Simulation summary

[r²SCAN] monoclinic Sn3La7 (C2/m): volume = 32 Å^3/atom
[r²SCAN] rhombohedral Rh3Ca2SrO8 (R3m): volume = 13 Å^3/atom
[r2SCAN+rVV10] orthorhombic RhLa4Se3 (Cmmm): volume = 28 Å^3/atom
[r²SCAN] orthorhombic NbTaZr2Ge2 (Immm): volume = 19 Å^3/atom